Calculations on Li2Sc2SiS6 (Cc, No. 9) with r2SCAN meta-GGA yield a volume of 21.7 Å³/atom.